spinel magnesium orthosilicate, [001]–[110] shear strain: +5.4% by rigid-ion Morse (force field) → lowest Γ-point phonon frequency excluding acoustic modes (imaginary reported as negative) 214.8 cm^-1
titanium monosilicide (Cmmm), (001)-plane biaxial strain: -1.5% by PET-OMAD-S (machine-learned potential) → lowest Γ-point phonon frequency excluding acoustic modes (imaginary reported as negative) 194.0 cm^-1
B1 aluminum nitride, (110)-plane biaxial strain: -3% by DFT-r2SCAN → lowest Γ-point phonon frequency excluding acoustic modes (imaginary reported as negative) 486.5 cm^-1
HfOS (P213) by DFT-PBEsol → lowest Γ-point phonon frequency excluding acoustic modes (imaginary reported as negative) 104.9 cm^-1, average ε_∞ 7.295, orientationally averaged refractive index in the long-wavelength limit 2.701, Δn (n_e − n_o) 0.000